Relaxed structures from a DFT study of Nb at the Σ5 (001) twist grain boundary in fcc Rh

They can include metastable forms and reference structures, such as a clean host or a free molecule. Learned potentials proposed many of the starting structures, and made any amorphous part.

A periodic cell (NbRh149), relaxed in r2SCAN with the first 20 atoms held:
150
Lattice="6.0093 6.0093 0 -6.0093 6.0093 0 -1.7949 2.9904 29.013" pbc="T T T"
Rh 1.199 3.612 0.053
Rh 1.199 9.621 0.053
Rh -1.803 6.61 1.849
Rh 4.206 6.611 1.849
Rh 0.623 1.818 2.097
Rh -0.586 4.186 2.097
Rh -4.228 5.393 2.096
Rh 1.781 5.392 2.096
Rh 0.623 7.827 2.097
Rh -3.02 9.035 2.098
Rh 2.989 9.035 2.098
Rh -0.586 10.195 2.097
Rh -1.814 4.178 28.816
Rh -4.18 5.386 28.814
Rh -3.021 7.82 28.818
Rh 2.988 7.82 28.818
Rh -5.389 9.029 28.817
Rh 0.62 9.029 28.817
Rh -1.814 10.187 28.816
Rh -4.18 11.394 28.814
Rh -1.209 2.39 3.912
Rh -2.403 4.818 3.916
Rh 3.605 4.821 3.914
Rh -0.017 6.011 3.914
Rh -3.599 7.206 3.914
Rh 2.409 7.204 3.916
Rh -1.21 8.402 3.914
Rh 1.2 9.614 3.949
Rh -0.014 12.021 3.915
Rh 1.199 3.606 3.952
Rh 0.591 1.793 5.829
Rh -0.614 4.206 5.829
Rh -4.21 5.414 5.826
Rh 1.797 5.414 5.834
Rh -1.81 6.607 5.825
Rh 4.199 6.608 5.825
Rh 0.59 7.803 5.823
Rh -3.006 9.009 5.829
Rh 3.005 9.009 5.823
Rh -0.616 10.217 5.822
Rh -1.203 2.403 7.727
Rh 1.186 3.604 7.734
Rh -2.438 4.81 7.712
Rh -0.01 6.005 7.729
Rh -3.613 7.215 7.729
Rh 2.408 7.232 7.713
Rh -1.19 8.4 7.707
Rh 1.185 9.612 7.729
Rh -2.424 10.808 7.727
Rh -0.02 11.997 7.71
Rh -0.61 4.205 9.63
Rh -4.217 5.407 9.626
Rh 1.782 5.402 9.628
Rh -1.818 6.599 9.625
Rh 4.189 6.601 9.623
Rh -5.41 7.813 9.632
Rh 0.586 7.806 9.63
Rh -3.029 9.016 9.622
Rh 2.979 9.008 9.627
Rh -0.615 10.227 9.625
Rh -1.217 2.396 11.503
Rh -2.415 4.785 11.544
Rh -3.623 7.203 11.543
Rh 2.358 7.17 11.542
Rh -1.242 8.439 11.505
Rh 1.187 9.623 11.541
Rh -2.437 10.814 11.545
Rh 0.019 12.029 11.54
Nb 1.172 3.628 11.621
Rh -0.014 5.997 11.552
Rh -0.684 4.184 13.403
Rh -1.802 6.631 13.363
Rh 4.197 6.62 13.355
Rh -5.465 7.787 13.378
Rh 0.552 7.84 13.368
Rh -2.986 8.98 13.378
Rh 2.984 8.968 13.359
Rh -0.63 10.211 13.368
Rh -4.202 5.4 13.612
Rh 1.791 5.427 13.602
Rh -1.181 2.395 15.422
Rh -1.157 8.408 15.448
Rh 0.047 4.828 15.67
Rh -2.387 5.982 15.664
Rh -4.74 7.203 15.669
Rh 1.247 7.201 15.662
Rh -3.598 9.634 15.669
Rh 2.406 9.63 15.662
Rh 0.044 10.841 15.659
Rh -2.39 11.996 15.666
Rh -1.776 4.188 17.479
Rh -4.179 5.406 17.517
Rh 1.833 5.41 17.52
Rh -0.578 6.62 17.483
Rh -2.962 7.817 17.485
Rh 3.044 7.814 17.481
Rh -5.395 9.01 17.481
Rh 0.616 9.011 17.484
Rh -1.773 10.203 17.479
Rh -0.575 12.632 17.478
Rh -1.177 2.401 19.395
Rh 0.013 4.804 19.392
Rh -2.373 6.009 19.394
Rh -4.787 7.215 19.393
Rh 1.222 7.216 19.397
Rh -1.179 8.411 19.396
Rh -3.581 9.606 19.393
Rh 2.428 9.604 19.394
Rh 0.016 10.812 19.393
Rh -2.371 12.02 19.394
Rh -1.788 4.204 21.292
Rh -4.187 5.406 21.293
Rh 1.822 5.405 21.292
Rh -0.576 6.607 21.295
Rh -2.986 7.802 21.29
Rh 3.024 7.803 21.29
Rh -5.39 9.015 21.29
Rh 0.619 9.016 21.291
Rh -1.789 10.213 21.29
Rh -0.577 12.617 21.295
Rh 0.021 4.803 23.192
Rh -2.387 6 23.192
Rh -4.792 7.213 23.192
Rh 1.216 7.214 23.192
Rh -7.201 8.408 23.187
Rh -1.193 8.408 23.188
Rh -3.59 9.61 23.189
Rh 2.42 9.61 23.189
Rh 0.021 10.812 23.191
Rh -2.388 12.009 23.191
Rh -1.782 4.203 25.088
Rh -4.197 5.411 25.088
Rh -0.59 6.606 25.086
Rh -2.991 7.8 25.087
Rh 3.018 7.8 25.087
Rh -5.404 9.006 25.088
Rh 0.604 9.006 25.088
Rh -1.782 10.212 25.088
Rh -4.197 11.42 25.088
Rh -0.59 12.615 25.085
Rh 0.004 4.815 27.001
Rh -2.383 6.008 27
Rh -4.813 7.201 27
Rh 1.197 7.201 27
Rh -7.2 8.393 27.001
Rh -1.19 8.394 27.002
Rh -3.598 9.608 26.962
Rh 2.412 9.609 26.962
Rh 0.004 10.825 27
Rh -2.383 12.017 27

A periodic cell (NbRh149), relaxed in r2SCAN with the first 20 atoms held:
150
Lattice="6.0093 6.0093 0 -6.0093 6.0093 0 -1.7949 2.9904 29.013" pbc="T T T"
Rh 1.199 3.612 0.053
Rh 1.199 9.621 0.053
Rh -1.803 6.61 1.849
Rh 4.206 6.611 1.849
Rh 0.623 1.818 2.097
Rh -0.586 4.186 2.097
Rh -4.228 5.393 2.096
Rh 1.781 5.392 2.096
Rh 0.623 7.827 2.097
Rh -3.02 9.035 2.098
Rh 2.989 9.035 2.098
Rh -0.586 10.195 2.097
Rh -1.814 4.178 28.816
Rh -4.18 5.386 28.814
Rh -3.021 7.82 28.818
Rh 2.988 7.82 28.818
Rh -5.389 9.029 28.817
Rh 0.62 9.029 28.817
Rh -1.814 10.187 28.816
Rh -4.18 11.394 28.814
Rh -1.21 2.393 3.912
Rh -2.404 4.823 3.914
Rh 3.605 4.823 3.914
Rh -0.017 6.014 3.914
Rh -3.599 7.208 3.914
Rh 2.41 7.208 3.914
Rh -1.21 8.402 3.912
Rh -0.017 12.023 3.914
Rh 1.2 3.608 3.952
Rh 1.199 9.617 3.952
Rh 0.592 1.798 5.824
Rh -0.616 4.211 5.824
Rh -4.212 5.419 5.829
Rh 1.797 5.419 5.829
Rh -1.81 6.612 5.825
Rh 4.199 6.613 5.825
Rh 0.591 7.808 5.824
Rh -3.005 9.014 5.824
Rh 3.004 9.015 5.824
Rh -0.616 10.222 5.824
Rh -1.207 2.408 7.72
Rh 1.185 3.61 7.727
Rh -2.421 4.807 7.723
Rh -0.012 6.013 7.724
Rh -3.61 7.221 7.724
Rh 2.398 7.222 7.723
Rh -1.207 8.417 7.721
Rh 1.185 9.62 7.726
Rh -2.422 10.817 7.722
Rh -0.012 12.023 7.723
Rh -0.615 4.22 9.625
Rh -4.222 5.416 9.622
Rh 1.786 5.416 9.622
Rh -1.82 6.611 9.618
Rh 4.19 6.609 9.618
Rh -5.418 7.816 9.623
Rh 0.594 7.817 9.624
Rh -3.03 9.024 9.623
Rh 2.982 9.022 9.623
Rh -0.614 10.23 9.621
Rh -1.224 2.41 11.497
Rh 1.184 3.626 11.538
Rh -2.437 4.823 11.53
Rh -0.007 6.016 11.534
Rh -3.629 7.207 11.535
Rh 2.383 7.202 11.534
Rh -1.225 8.424 11.495
Rh 1.186 9.633 11.534
Rh -2.433 10.828 11.533
Rh -0.008 12.026 11.531
Rh -0.66 4.209 13.344
Rh -1.806 6.64 13.348
Rh 0.562 7.842 13.348
Rh -3.009 9.001 13.348
Rh 4.207 6.635 13.355
Rh -5.445 7.846 13.359
Rh 2.997 8.996 13.351
Rh -0.639 10.217 13.352
Rh -4.243 5.412 13.566
Rh 1.788 5.407 13.589
Rh -1.197 2.387 15.402
Rh -1.179 8.422 15.413
Rh 0.066 4.769 15.64
Rh -2.411 5.962 15.635
Rh -4.77 7.194 15.645
Rh 1.295 7.176 15.611
Rh -3.59 9.611 15.662
Rh 2.409 9.624 15.654
Rh 0.059 10.832 15.651
Rh -2.372 11.959 15.654
Nb -0.561 6.621 17.392
Rh -1.779 4.189 17.472
Rh -4.159 5.423 17.51
Rh 1.827 5.389 17.511
Rh -2.96 7.797 17.468
Rh 3.029 7.777 17.47
Rh -5.421 9.01 17.475
Rh 0.624 8.986 17.464
Rh -1.748 10.162 17.472
Rh -0.576 12.615 17.476
Rh -1.181 2.39 19.393
Rh 0.009 4.797 19.385
Rh -2.371 6 19.396
Rh -4.785 7.21 19.393
Rh 1.218 7.197 19.389
Rh -1.172 8.393 19.391
Rh -3.58 9.593 19.387
Rh 2.427 9.591 19.387
Rh 0.021 10.8 19.387
Rh -2.37 12 19.389
Rh -1.786 4.195 21.286
Rh -4.204 5.386 21.305
Rh 1.819 5.398 21.286
Rh -0.577 6.598 21.288
Rh -2.982 7.792 21.286
Rh 3.042 7.802 21.3
Rh -5.38 8.987 21.303
Rh 0.618 9.004 21.286
Rh -1.797 10.22 21.3
Rh -0.576 12.606 21.292
Rh 0.022 4.795 23.187
Rh -2.386 5.991 23.187
Rh -4.792 7.206 23.193
Rh 1.217 7.205 23.187
Rh -7.203 8.4 23.19
Rh -1.192 8.401 23.183
Rh -3.59 9.603 23.189
Rh 2.419 9.602 23.191
Rh 0.024 10.805 23.192
Rh -2.387 12 23.193
Rh -1.782 4.198 25.088
Rh -4.195 5.409 25.087
Rh -0.59 6.6 25.085
Rh -2.99 7.795 25.086
Rh 3.018 7.792 25.086
Rh -5.407 9.002 25.087
Rh 0.605 9 25.088
Rh -1.78 10.205 25.088
Rh -4.197 11.414 25.087
Rh -0.59 12.609 25.09
Rh 0.004 4.812 27
Rh -2.383 6.006 26.999
Rh -4.813 7.2 27
Rh 1.198 7.197 26.999
Rh -7.201 8.39 27.001
Rh -1.189 8.391 27
Rh -3.598 9.606 26.964
Rh 2.412 9.606 26.964
Rh 0.006 10.822 27.001
Rh -2.382 12.013 27

A periodic cell (NbRh149), relaxed in r2SCAN with the first 20 atoms held:
150
Lattice="6.0093 6.0093 0 -6.0093 6.0093 0 -1.7949 2.9904 29.013" pbc="T T T"
Rh 1.199 3.612 0.053
Rh 1.199 9.621 0.053
Rh -1.803 6.61 1.849
Rh 4.206 6.611 1.849
Rh 0.623 1.818 2.097
Rh -0.586 4.186 2.097
Rh -4.228 5.393 2.096
Rh 1.781 5.392 2.096
Rh 0.623 7.827 2.097
Rh -3.02 9.035 2.098
Rh 2.989 9.035 2.098
Rh -0.586 10.195 2.097
Rh -1.814 4.178 28.816
Rh -4.18 5.386 28.814
Rh -3.021 7.82 28.818
Rh 2.988 7.82 28.818
Rh -5.389 9.029 28.817
Rh 0.62 9.029 28.817
Rh -1.814 10.187 28.816
Rh -4.18 11.394 28.814
Rh -1.205 2.395 3.912
Rh -2.399 4.825 3.914
Rh 3.611 4.826 3.914
Rh -0.011 6.015 3.914
Rh -3.593 7.21 3.913
Rh 2.416 7.21 3.914
Rh -1.204 8.404 3.912
Rh -0.011 12.025 3.914
Rh 1.204 3.61 3.952
Rh 1.204 9.62 3.952
Rh 0.603 1.803 5.824
Rh -0.606 4.216 5.824
Rh -4.201 5.423 5.829
Rh 1.808 5.424 5.829
Rh -1.8 6.617 5.825
Rh 4.21 6.617 5.825
Rh 0.602 7.812 5.824
Rh -2.995 9.02 5.823
Rh 3.014 9.019 5.824
Rh -0.606 10.226 5.824
Rh -1.192 2.415 7.721
Rh 1.2 3.617 7.726
Rh -2.407 4.813 7.723
Rh 0.003 6.02 7.724
Rh -3.596 7.228 7.723
Rh 2.413 7.228 7.724
Rh -1.192 8.424 7.72
Rh 1.199 9.626 7.727
Rh -2.406 10.823 7.721
Rh 0.004 12.03 7.723
Rh -0.594 4.231 9.623
Rh -4.202 5.424 9.622
Rh 1.807 5.425 9.623
Rh -1.802 6.62 9.618
Rh 4.209 6.617 9.619
Rh -5.396 7.825 9.621
Rh 0.612 7.825 9.625
Rh -3.008 9.031 9.623
Rh 3.003 9.031 9.624
Rh -0.596 10.238 9.623
Rh -1.194 2.425 11.495
Rh 1.211 3.637 11.536
Rh -2.405 4.832 11.535
Rh 0.018 6.029 11.537
Rh -3.601 7.217 11.531
Rh 2.407 7.215 11.534
Rh -1.198 8.433 11.498
Rh 1.214 9.65 11.533
Rh -2.411 10.839 11.534
Rh 0.016 12.035 11.531
Rh 4.232 6.65 13.348
Rh 0.6 7.872 13.344
Rh 3.032 9.015 13.345
Rh -0.616 4.211 13.351
Rh -1.773 6.647 13.36
Rh -5.411 7.85 13.351
Rh -2.982 9.011 13.352
Rh -0.621 10.225 13.354
Rh -4.204 5.445 13.566
Rh 1.801 5.422 13.589
Rh -1.179 2.382 15.414
Rh -1.207 8.407 15.402
Rh -2.407 5.97 15.648
Rh 1.177 7.144 15.636
Rh -4.778 7.15 15.646
Rh 2.371 9.622 15.635
Rh -2.424 11.923 15.614
Rh 0.01 4.789 15.663
Rh -3.651 9.582 15.655
Rh 0.023 10.809 15.656
Nb 3.028 7.771 17.392
Rh -1.804 4.157 17.468
Rh -4.177 5.357 17.511
Rh 1.796 5.383 17.511
Rh -0.589 6.619 17.475
Rh -2.994 7.786 17.476
Rh -5.446 8.957 17.474
Rh 0.597 8.985 17.471
Rh -1.827 10.19 17.47
Rh -0.612 12.596 17.462
Rh -1.206 2.372 19.391
Rh -0.01 4.78 19.389
Rh -2.39 5.986 19.392
Rh -4.811 7.184 19.388
Rh 1.205 7.198 19.387
Rh -1.2 8.391 19.392
Rh -3.61 9.578 19.39
Rh 2.408 9.579 19.395
Rh -0.011 10.791 19.386
Rh -2.403 12 19.387
Rh -1.809 4.182 21.287
Rh -4.216 5.403 21.305
Rh 1.805 5.39 21.287
Rh -0.614 6.579 21.308
Rh -3.005 7.785 21.287
Rh 3.005 7.785 21.283
Rh -5.391 9.006 21.301
Rh 0.601 8.994 21.285
Rh -1.798 10.177 21.301
Rh -0.598 12.599 21.288
Rh 0.007 4.789 23.192
Rh -2.401 5.986 23.194
Rh -4.807 7.196 23.192
Rh 1.202 7.198 23.187
Rh -7.216 8.394 23.182
Rh -1.208 8.395 23.19
Rh -3.606 9.596 23.19
Rh 2.404 9.595 23.184
Rh 0.005 10.799 23.192
Rh -2.402 11.995 23.187
Rh -1.791 4.192 25.089
Rh -4.204 5.4 25.086
Rh -0.599 6.598 25.085
Rh -3.001 7.79 25.09
Rh 3.009 7.79 25.086
Rh -5.416 8.994 25.088
Rh 0.595 8.997 25.088
Rh -1.794 10.203 25.087
Rh -4.207 11.411 25.088
Rh -0.6 12.604 25.085
Rh 0 4.811 27.003
Rh -2.387 6.003 27
Rh -4.817 7.194 27
Rh 1.191 7.198 26.999
Rh -7.204 8.387 27.001
Rh -1.196 8.39 27.001
Rh -3.604 9.603 26.962
Rh 2.408 9.604 26.961
Rh -0.001 10.82 27.003
Rh -2.389 12.011 26.997

A periodic cell (NbRh149), relaxed in r2SCAN with the first 20 atoms held:
150
Lattice="6.0093 6.0093 0 -6.0093 6.0093 0 -1.7949 2.9904 29.013" pbc="T T T"
Rh 1.199 3.612 0.053
Rh 1.199 9.621 0.053
Rh -1.803 6.61 1.849
Rh 4.206 6.611 1.849
Rh 0.623 1.818 2.097
Rh -0.586 4.186 2.097
Rh -4.228 5.393 2.096
Rh 1.781 5.392 2.096
Rh 0.623 7.827 2.097
Rh -3.02 9.035 2.098
Rh 2.989 9.035 2.098
Rh -0.586 10.195 2.097
Rh -1.814 4.178 28.816
Rh -4.18 5.386 28.814
Rh -3.021 7.82 28.818
Rh 2.988 7.82 28.818
Rh -5.389 9.029 28.817
Rh 0.62 9.029 28.817
Rh -1.814 10.187 28.816
Rh -4.18 11.394 28.814
Rh -1.207 2.387 3.912
Rh -2.402 4.818 3.914
Rh 3.608 4.818 3.915
Rh -0.014 6.009 3.915
Rh -3.596 7.203 3.914
Rh 2.413 7.203 3.914
Rh -1.207 8.397 3.911
Rh -0.014 12.018 3.914
Rh 1.202 3.603 3.952
Rh 1.201 9.612 3.952
Rh 0.597 1.789 5.824
Rh -0.611 4.201 5.824
Rh -4.207 5.409 5.829
Rh 1.802 5.409 5.829
Rh -1.806 6.602 5.825
Rh 4.204 6.603 5.825
Rh 0.596 7.797 5.824
Rh -2.999 9.005 5.824
Rh 3.009 9.005 5.824
Rh -0.611 10.211 5.824
Rh -1.199 2.394 7.721
Rh 1.192 3.596 7.727
Rh -2.415 4.792 7.723
Rh -0.005 5.999 7.722
Rh -3.603 7.208 7.724
Rh 2.405 7.207 7.724
Rh -1.2 8.403 7.72
Rh 1.191 9.605 7.726
Rh -2.414 10.802 7.723
Rh -0.004 12.009 7.723
Rh -0.606 4.202 9.624
Rh -4.213 5.397 9.622
Rh 1.796 5.396 9.623
Rh -1.81 6.59 9.618
Rh 4.198 6.588 9.617
Rh -5.408 7.798 9.623
Rh 0.603 7.798 9.623
Rh -3.017 9.004 9.625
Rh 2.991 9.004 9.621
Rh -0.605 10.209 9.623
Rh -1.213 2.384 11.495
Rh 1.197 3.603 11.537
Rh -2.419 4.796 11.53
Rh 0.008 5.993 11.535
Rh -3.618 7.177 11.53
Rh 2.394 7.181 11.533
Rh -1.209 8.395 11.497
Rh 1.197 9.61 11.534
Rh -2.421 10.803 11.536
Rh 0.003 11.999 11.535
Rh -0.63 4.171 13.348
Rh -5.436 7.815 13.348
Rh -3.005 8.958 13.341
Rh 3.008 8.98 13.349
Rh -1.787 6.605 13.353
Rh 4.219 6.609 13.35
Rh 0.578 7.82 13.354
Rh -0.633 10.184 13.36
Rh -4.208 5.372 13.566
Rh 1.804 5.396 13.591
Rh -1.215 2.412 15.412
Rh -1.186 8.403 15.402
Rh 0.031 4.885 15.616
Rh -4.766 7.187 15.632
Rh -3.572 9.665 15.638
Rh 2.383 9.659 15.649
Rh -2.416 6 15.655
Rh 1.257 7.226 15.652
Rh 0.014 10.838 15.651
Rh -2.402 12.019 15.661
Nb -5.422 9.037 17.393
Rh -1.783 4.212 17.462
Rh -4.226 5.442 17.51
Rh 1.82 5.416 17.511
Rh -0.568 6.619 17.47
Rh -2.99 7.824 17.47
Rh 3.053 7.852 17.473
Rh 0.601 9.022 17.477
Rh -1.805 10.189 17.476
Rh -0.59 12.651 17.469
Rh -1.185 2.418 19.39
Rh 0.008 4.81 19.386
Rh -2.384 6.019 19.386
Rh -4.801 7.228 19.397
Rh 1.216 7.23 19.392
Rh -1.192 8.417 19.393
Rh -3.6 9.61 19.385
Rh 2.418 9.624 19.387
Rh -0.004 10.825 19.392
Rh -2.385 12.03 19.389
Rh -1.796 4.211 21.284
Rh -4.187 5.398 21.306
Rh 1.81 5.411 21.287
Rh -0.596 6.633 21.305
Rh -2.996 7.815 21.285
Rh 2.996 7.803 21.301
Rh -5.4 9.024 21.283
Rh 0.61 9.024 21.287
Rh -1.779 10.231 21.304
Rh -0.585 12.628 21.291
Rh 0.014 4.809 23.187
Rh -2.394 6.006 23.192
Rh -4.799 7.221 23.187
Rh 1.211 7.22 23.193
Rh -7.21 8.416 23.182
Rh -1.199 8.414 23.189
Rh -3.597 9.617 23.184
Rh 2.411 9.619 23.189
Rh 0.012 10.819 23.194
Rh -2.395 12.016 23.193
Rh -1.787 4.208 25.087
Rh -4.205 5.417 25.086
Rh -0.593 6.609 25.084
Rh -2.996 7.804 25.086
Rh 3.015 7.806 25.086
Rh -5.41 9.011 25.087
Rh 0.6 9.011 25.092
Rh -1.788 10.214 25.088
Rh -4.201 11.424 25.088
Rh -0.596 12.62 25.086
Rh 0.004 4.818 26.999
Rh -2.385 6.01 27.002
Rh -4.816 7.202 26.999
Rh 1.197 7.204 27
Rh -7.203 8.398 27
Rh -1.191 8.394 27.001
Rh -3.599 9.609 26.961
Rh 2.409 9.613 26.962
Rh 0.001 10.826 27.001
Rh -2.385 12.019 27.003

A periodic cell (NbRh149), relaxed in r2SCAN with the first 20 atoms held:
150
Lattice="6.0093 6.0093 0 -6.0093 6.0093 0 -1.7949 2.9904 29.013" pbc="T T T"
Rh 1.199 3.612 0.053
Rh 1.199 9.621 0.053
Rh -1.803 6.61 1.849
Rh 4.206 6.611 1.849
Rh 0.623 1.818 2.097
Rh -0.586 4.186 2.097
Rh -4.228 5.393 2.096
Rh 1.781 5.392 2.096
Rh 0.623 7.827 2.097
Rh -3.02 9.035 2.098
Rh 2.989 9.035 2.098
Rh -0.586 10.195 2.097
Rh -1.814 4.178 28.816
Rh -4.18 5.386 28.814
Rh -3.021 7.82 28.818
Rh 2.988 7.82 28.818
Rh -5.389 9.029 28.817
Rh 0.62 9.029 28.817
Rh -1.814 10.187 28.816
Rh -4.18 11.394 28.814
Rh -1.204 2.397 3.914
Rh -2.401 4.826 3.914
Rh 3.607 4.828 3.915
Rh -0.014 6.016 3.914
Rh -3.596 7.208 3.915
Rh 2.413 7.21 3.915
Rh -1.207 8.404 3.912
Rh -0.015 12.024 3.91
Rh 1.201 3.612 3.952
Rh 1.199 9.618 3.953
Rh 0.598 1.803 5.822
Rh -0.611 4.218 5.829
Rh -4.207 5.422 5.826
Rh 1.803 5.424 5.834
Rh -1.805 6.618 5.83
Rh 4.205 6.619 5.825
Rh 0.597 7.811 5.83
Rh -2.999 9.02 5.823
Rh 3.009 9.019 5.823
Rh -0.612 10.225 5.824
Rh -1.209 2.398 7.708
Rh 1.192 3.619 7.73
Rh -2.413 4.816 7.728
Rh -0.003 6.02 7.731
Rh -3.622 7.238 7.71
Rh 2.405 7.227 7.73
Rh -1.197 8.421 7.727
Rh 1.203 9.645 7.716
Rh -2.396 10.814 7.713
Rh -0.004 12.029 7.726
Rh -0.601 4.232 9.621
Rh -4.211 5.421 9.626
Rh 1.792 5.43 9.627
Rh -1.803 6.613 9.627
Rh 4.199 6.626 9.625
Rh -5.399 7.826 9.625
Rh 0.598 7.821 9.63
Rh -3.017 9.032 9.629
Rh 2.992 9.031 9.631
Rh -0.61 10.241 9.627
Rh -1.178 2.444 11.505
Rh 1.197 3.642 11.548
Rh -2.408 4.827 11.543
Rh -3.599 7.191 11.539
Rh -1.213 8.428 11.504
Rh 1.177 9.631 11.546
Rh -2.443 10.865 11.541
Rh 0.005 12.037 11.538
Nb 0.021 6.042 11.621
Rh 2.388 7.224 11.552
Rh -0.636 4.191 13.382
Rh -1.833 6.667 13.378
Rh 4.231 6.661 13.367
Rh -5.415 7.842 13.369
Rh 0.576 7.898 13.404
Rh -2.997 9.022 13.353
Rh 3.025 9.012 13.36
Rh -0.649 10.24 13.361
Rh -4.214 5.403 13.612
Rh 1.822 5.422 13.601
Rh -1.194 2.357 15.446
Rh -1.198 8.389 15.424
Rh 0.033 4.796 15.671
Rh -2.397 5.94 15.672
Rh -4.77 7.164 15.654
Rh 1.237 7.161 15.665
Rh -3.616 9.599 15.665
Rh 2.388 9.596 15.663
Rh 0.028 10.809 15.664
Rh -2.399 11.97 15.665
Rh -1.786 4.159 17.483
Rh -4.195 5.377 17.517
Rh 1.819 5.376 17.52
Rh -0.591 6.595 17.48
Rh -2.98 7.784 17.479
Rh 3.028 7.787 17.484
Rh -5.406 8.979 17.48
Rh 0.598 8.982 17.481
Rh -1.789 10.172 17.48
Rh -0.59 12.602 17.483
Rh -1.189 2.378 19.396
Rh 0.003 4.781 19.393
Rh -2.385 5.986 19.392
Rh -4.799 7.19 19.395
Rh 1.211 7.192 19.394
Rh -1.189 8.386 19.396
Rh -3.591 9.579 19.394
Rh 2.417 9.581 19.394
Rh 0.002 10.79 19.393
Rh -2.385 11.996 19.395
Rh -1.799 4.185 21.29
Rh -4.197 5.387 21.293
Rh 1.812 5.387 21.292
Rh -0.586 6.588 21.294
Rh -2.995 7.785 21.29
Rh 3.015 7.784 21.291
Rh -5.4 8.997 21.29
Rh 0.61 8.996 21.291
Rh -1.798 10.194 21.291
Rh -0.585 12.598 21.295
Rh 0.013 4.789 23.191
Rh -2.395 5.985 23.192
Rh -4.8 7.199 23.192
Rh 1.21 7.199 23.192
Rh -7.209 8.394 23.188
Rh -1.2 8.394 23.188
Rh -3.598 9.596 23.189
Rh 2.412 9.596 23.189
Rh 0.014 10.797 23.192
Rh -2.394 11.995 23.192
Rh -1.787 4.193 25.088
Rh -4.202 5.402 25.088
Rh -0.595 6.596 25.086
Rh -2.996 7.791 25.087
Rh 3.013 7.79 25.087
Rh -5.41 8.997 25.088
Rh 0.6 8.996 25.088
Rh -1.787 10.203 25.088
Rh -4.202 11.411 25.088
Rh -0.595 12.605 25.086
Rh 0.002 4.81 27
Rh -2.386 6.003 26.999
Rh -4.815 7.196 27
Rh 1.194 7.197 27
Rh -7.202 8.389 27.001
Rh -1.193 8.389 27.002
Rh -3.6 9.604 26.962
Rh 2.409 9.604 26.962
Rh 0.002 10.82 27
Rh -2.386 12.012 27
